{"compound": "Co2CuAl4", "space_group": "I4/mmm", "method": "PBEsol", "lowest optical phonon at the zone centre (negative if imaginary) [cm⁻¹]": 68.30}